DFT results

CsRbK₂O₄ (space group C2)
functional: SCAN
energy of mixing from CsKO2 and RbKO2 in the C2/c structure: 2.110 meV/atom